First-principles data

| crystal | space group | system | functional | lowest optical phonon at the zone centre (negative if imaginary) [cm⁻¹] |
|---|---|---|---|---|
| Li2CuSn | F-43m | at the lattice parameters of Li2AuSn | PBEsol | 113.4 |